Simulation summary

Calculations on Li2PdS2 in Immm with DFT-PBE (remark: doubtful) yield a lowest optical phonon at the zone centre (negative if imaginary) of 92.56 cm⁻¹.
With DFT-PBEsol, we obtain for Cs2S3 in Cmc21 a mean electron effective mass of 0.65 electron masses.